Computed values

[r2SCAN meta-GGA] antifluorite magnesium germanide: E_form = -0.36 eV atom⁻¹ [experiment: formation enthalpy -115.2 kJ/mol, or -0.398 eV/atom (cubic, 298 K)]
[r2SCAN meta-GGA] CoNiAl2 (space group P4/mmm, tetragonal): E_form = -0.61 eV atom⁻¹